TaSbO5 (I4mm, No. 107)
functional: AM05
remark: doubtful
hole conductivity effective mass (directional harmonic mean): 1.438 m_0

Fe13Co3 (P4/mmm, No. 123)
functional: MEAM (force field)
volume per atom: 11.6 Å³ per atom